Calculated properties

Rb2BaZn2S4 (P-1), P-1 ordered phase, 50% dissimilar pairs by r²SCAN (remark: doubtful) => hole conductivity effective mass (directional harmonic mean) 0.892 m_0
AgSbS2 (Pnma), +1% biaxial strain in the (010) plane, other dimensions held by GGA-PBEsol => hole conductivity effective mass (directional harmonic mean) 1.549 m_0, E_strained − E_unstrained 1.235 meV per atom, average in-plane stress (tensile positive) 0.916 GPa
KAgHgS2 (P1) by GGA-PBEsol (remark: doubtful) => hole conductivity effective mass (directional harmonic mean) 0.335 m_0
CdGeIn2O5 (P3m1) by TASK => hole conductivity effective mass (directional harmonic mean) 1.787 m_0
perovskite KTaO3, (110) biaxial strain, ε∥ = +1%, ε⊥ = 0 by r2SCAN-L => hole conductivity effective mass (directional harmonic mean) 1.584 m_0, E_strained − E_unstrained 3.248 meV per atom, average in-plane stress (tensile positive) 4.634 GPa
Ti2SnZrS8 (P3m1) by rev-vdW-DF2 (remark: doubtful: the gap is so narrow that the bands may be inverted) => hole conductivity effective mass (directional harmonic mean) 0.812 m_0
Rb2PbSe2O8 (R-3m) by OFR2 => hole conductivity effective mass (directional harmonic mean) 2.898 m_0
Mg2SiO4 (P-3m1), biaxially strained by -2.4% in the (0001) plane by MS2 => hole conductivity effective mass (directional harmonic mean) 3.479 m_0, E_strained − E_unstrained 10.13 meV per atom, average in-plane stress (tensile positive) -6.642 GPa